Calculated properties

amorphous InGaZnO$_4$, O atom (bonded to 1 In, 1 Ga and 2 Zn; 3.84 Å from the defect) at an O vacancy (charge 0; the missing O was bonded to 2 Ga and 1 Zn; nearest metals In at 2.1 Å, Zn at 2.1 Å, Ga at 2.2 Å, Ga at 2.9 Å and In at 3.2 Å) by r²SCAN (remark: not checked against measurements; a learned potential made the glass; with the core hole its sign may differ) => initial-state O 1s core-level binding energy shift relative to the O average in the defect-free film 0.05 eV, initial-state O 1s core-level binding energy shift relative to the same atom in the defect-free structure 0.21 eV